crystal; symmetry; functional; ΔE_rxn for sulfiding with H2S [eV per H₂S]
Zr26SnO54; R-3m; DFT-r2SCAN; 0.26